{"compound": "NpPO4", "space_group": "P21/c", "method": "r²SCAN shifted to the HSE06 gap", "refractive index at 589 nm (along b)": 1.83, "refractive index at 589 nm (at 62° from c)": 1.84, "refractive index at 589 nm (at 26° from a)": 1.86}
{"compound": "Na₆CeO₅", "space_group": "I4mm", "method": "r²SCAN shifted to the HSE06 gap", "refractive index at 589 nm (across c)": 1.79, "refractive index at 589 nm (along c)": 1.77}
{"compound": "C₅H₇N₃O₂", "space_group": "P1̄", "method": "r²SCAN+rVV10 shifted to the HSE06 gap", "refractive index at 589 nm (nearly perpendicular to the ac plane)": 1.50, "refractive index at 589 nm (at 19° from a)": 1.79, "refractive index at 589 nm (at 15° from c)": 1.86}
{"compound": "C₁₃H₁₇N₃O₄", "space_group": "P1̄", "method": "r²SCAN+rVV10 shifted to the HSE06 gap", "refractive index at 589 nm (at 40° from c)": 1.65, "refractive index at 589 nm (at 33° from a)": 1.71, "refractive index at 589 nm (at 27° from b)": 1.78}
{"compound": "LiBr₇", "space_group": "P1̄", "method": "r²SCAN+rVV10 shifted to the HSE06 gap", "refractive index at 589 nm (perpendicular to the ac plane)": 1.68, "refractive index at 589 nm (at 48° from c)": 3.10, "refractive index at 589 nm (at 37° from a)": 3.53}
{"compound": "Cs₆K₃AlSb₄", "space_group": "P6₃/mmc", "method": "r²SCAN+rVV10 shifted to the HSE06 gap", "refractive index at 589 nm (across c)": 3.48, "refractive index at 589 nm (along c)": 2.74}
{"compound": "Li₂LaPrO₂Se₂", "space_group": "P4mm", "method": "r²SCAN shifted to the HSE06 gap", "refractive index at 589 nm (across c)": 2.36, "refractive index at 589 nm (along c)": 2.28}
{"compound": "Rb₂TlCaBr₅", "space_group": "P4/mmm", "method": "r²SCAN+rVV10 shifted to the HSE06 gap", "refractive index at 589 nm (across c)": 1.76, "refractive index at 589 nm (along c)": 1.80}